First-principles data

cubic perovskite BaNiO3 (#221), on the lattice of SrNiO3 by HSE12s -> theoretical energy gap 0.00 eV
Ru$_7$Co intermetallic (Fm-3m), -1.6% biaxial strain in the (001) plane by WC -> theoretical energy gap 0.00 eV
paramelaconite (Cu$_4$O$_3$) by HSE06 (remark: doubtful) -> theoretical energy gap 1.81 eV [lab value: Cu4O3 (paramelaconite, I41/amd): optical gap = 1.75 eV (298 K, approximate, sputtered film, direct allowed transition assumed, Tauc plot)]
SbNi$_2$GaO$_6$ (R3) by GW (G0W0@r2SCAN) -> theoretical energy gap 2.62 eV
CsRbRuCl4Br2 (I-4m2) by MS-PBEl -> theoretical energy gap 0.00 eV
MgZr$_3$Pt$_2$ intermetallic (P4/mmm) by HSE12s -> theoretical energy gap 0.00 eV
NiCu$_6$Zn intermetallic (P4/mmm) by LDA -> theoretical energy gap 0.00 eV
ordered Ba$_{0.75}$Ca$_{0.25}$S (Pmma) by GW (G0W0@r2SCAN) -> theoretical energy gap 3.67 eV